DFT results

Crystal, System, Method, Remark, E(parent bulk) − E(monoclinic P21/c bulk) [meV per cation]
unsupported 6-cation-layer HfO2 (001) slab cleaved from the tetragonal P42/nmc phase, "indexed on a 3.6 × 3.6 × 5.2 Å cell, 1×2 cell, bare", one-shot HSE06 on r²SCAN+rVV10 orbitals and geometries, not checked against measurements, 155.5